First-principles data

1. iron gallium aluminum boride (Fe4GaAlB4) (Cmmm), non-spin-polarized: DFT-PBE electronic density of states near the Fermi level (within about 0.2 eV) 0.755 states/eV per atom, ΔE relative to the FM-initialized calculation 91.23 meV per Fe atom
2. intermetallic AgRu3 (Pm-3m), at the lattice parameters of Ru3Rh: PBE+D3(BJ) electronic density of states near the Fermi level (within about 0.2 eV) 1.353 states/eV per atom, avg. Fermi velocity vF 3.711 10⁵ m/s, spin polarization near EF 20.02 %, highest spin magnetic moment among all atomic sites 0.455 μB
3. hafnium tantalum nitride (HfTaN2) (P-6m2): DFT-PBE electronic density of states near the Fermi level (within about 0.2 eV) 0.331 states/eV per atom
4. NbReS3Se (P3m1): PBE+D3(BJ) electronic density of states near the Fermi level (within about 0.2 eV) 0.756 states/eV per atom
5. cobalt palladium nickel germanide (CoPdNi2Ge4) (Pm): DFT-PBE (remark: doubtful: the average over energy may be far from the value at the Fermi level itself, and can even change the other way) electronic density of states near the Fermi level (within about 0.2 eV) 0.318 states/eV per atom
6. intermetallic NbW (Cmmm), P = 9 GPa: SCAN electronic density of states near the Fermi level (within about 0.2 eV) 0.559 states/eV per atom
7. NiAs-type niobium(II) sulfide (P63/mmc), (0001)-plane biaxial strain: +2%: MS2 electronic density of states near the Fermi level (within about 0.2 eV) 0.632 states/eV per atom, avg. Fermi velocity vF 5.692 10⁵ m/s, E_strain 9.453 meV per atom, mean biaxial stress (tension positive) 5.381 GPa
8. VNb2GeSi5 (I4mm), P = 9 GPa: DFT-r2SCAN electronic density of states near the Fermi level (within about 0.2 eV) 0.311 states/eV per atom